PBEsol gives the (100) surface of SrPdCuAsSb in P4/nmm (9.0 Å film) (remark: doubtful) a DOS near E$_{F}$ (about ±0.2 eV) of 0.380 states/eV per atom. rVV10 gives an isolated sheet of F6 Pd1 Ta1 in No. 12 (2L) (remark: doubtful: the average over energy may be far from the value at the Fermi level itself, and can even change the other way) a DOS near E$_{F}$ (about ±0.2 eV) of 0.665 states/eV per atom. HSEsol predicts that the (101) surface plane of Ca1 Ir2 Zn4 in No. 139 (thickness t = 8.2 Å) has a DOS near E$_{F}$ (about ±0.2 eV) of 0.368 states/eV per atom. PBEsol predicts that the (010) surface plane of Au6 Rh1 Zr2 in No. 12 (thickness t = 7.7 Å) has a DOS near E$_{F}$ (about ±0.2 eV) of 0.637 states/eV per atom. HISS gives Au4 Zn1 in No. 166 a DOS near E$_{F}$ (about ±0.2 eV) of 0.199 states/eV per atom. r²SCAN+D3(BJ) gives the (100) surface plane of Ag2 Ga1 S4 Sr1 in No. 121 (thickness t = 13.5 Å) (remark: doubtful: the cells may differ in a second way, such as a distortion that only some of them made, so their differences needn't come from the stated change) a DOS near E$_{F}$ (about ±0.2 eV) of 0.401 states/eV per atom. r2SCAN gives the (110) surface plane of Fe2 Sc1 V1 in No. 123 (thickness t = 4.1 Å) (remark: doubtful) a DOS near E$_{F}$ (about ±0.2 eV) of 0.684 states/eV per atom, an electron spin polarization in an energy window around E$_{F}$ of 9.40 % and a largest local spin magnetic moment μ$_{spin}$ of 2.421 Bohr magnetons. PBEsol gives the (10-10) surface plane of Cu4 Ge2 Mn3 in No. 189 (thickness t = 6.0 Å) a DOS near E$_{F}$ (about ±0.2 eV) of 0.538 states/eV per atom, an electron spin polarization in an energy window around E$_{F}$ of -15.49 % and a largest local spin magnetic moment μ$_{spin}$ of 3.429 Bohr magnetons. PBEsol gives the (11-20) surface of Hf2S in P-3m1 (10.3 Å film) a DOS near E$_{F}$ (about ±0.2 eV) of 0.684 states/eV per atom. TM gives the (100) surface of Sc2RuZn4 in P4/nmm (16.7 Å film) a DOS near E$_{F}$ (about ±0.2 eV) of 0.298 states/eV per atom. LDA predicts that Ge1 In1 La2 in No. 38 has a DOS near E$_{F}$ (about ±0.2 eV) of 1.003 states/eV per atom and a Fermi velocity averaged over the Fermi surface of 2.347 10⁵ m/s. BEEF-vdW gives the (100) surface plane of Al2 In1 Zn2 in No. 139 (thickness t = 5.9 Å) a DOS near E$_{F}$ (about ±0.2 eV) of 0.476 states/eV per atom. r2SCAN predicts that Al6 Ni3 Pt1 in No. 156 has a DOS near E$_{F}$ (about ±0.2 eV) of 0.214 states/eV per atom. optB88-vdW predicts that ordered ZnGa$_{1.5}$Al$_{1.5}$ in No. 71 (remark: doubtful) has a DOS near E$_{F}$ (about ±0.2 eV) of 0.323 states/eV per atom. LDA gives the (100) surface plane of Ca1 Cu1 Mg1 in No. 57 (thickness t = 11.4 Å) (remark: doubtful) a DOS near E$_{F}$ (about ±0.2 eV) of 0.581 states/eV per atom. HISS predicts that Cu1 In1 Sc1 in No. 194 has a DOS near E$_{F}$ (about ±0.2 eV) of 0.453 states/eV per atom. r2SCAN predicts that the (10-10) surface plane of Ga1 Mg1 Pd1 in No. 189 (thickness t = 14.9 Å) has a DOS near E$_{F}$ (about ±0.2 eV) of 0.327 states/eV per atom. r2SCAN gives the (110) surface plane of Nb2 Ru5 Ti3 in No. 10 (thickness t = 8.4 Å) a DOS near E$_{F}$ (about ±0.2 eV) of 0.635 states/eV per atom. PBEsol gives the (110) surface plane of Ca1 La1 Zn1 in No. 107 (thickness t = 7.6 Å) a DOS near E$_{F}$ (about ±0.2 eV) of 1.220 states/eV per atom. PBEsol gives the (100) surface plane of Cu4 Hf1 Zn4 in No. 139 (thickness t = 8.4 Å) (remark: doubtful) a DOS near E$_{F}$ (about ±0.2 eV) of 0.341 states/eV per atom. optB86b-vdW predicts that In1 S1 Se1 Zr1 in No. 160 has a DOS near E$_{F}$ (about ±0.2 eV) of 0.498 states/eV per atom and a Fermi velocity averaged over the Fermi surface of 4.394 10⁵ m/s. HISS gives the (010) surface plane of Ni5 Ru1 in No. 59 (thickness t = 7.5 Å) a DOS near E$_{F}$ (about ±0.2 eV) of 0.151 states/eV per atom, an electron spin polarization in an energy window around E$_{F}$ of -6.71 % and a largest local spin magnetic moment μ$_{spin}$ of 1.993 Bohr magnetons. HSE12s predicts that a film, in (001) orientation, of In1 Pd1 (thickness ≈ 10 Å, Al substituted for the outermost In) has a DOS near E$_{F}$ (about ±0.2 eV) of 0.225 states/eV per atom. PBEsol gives the (010) surface of Pd4Te in Fdd2 (9.9 Å film) a DOS near E$_{F}$ (about ±0.2 eV) of 0.882 states/eV per atom.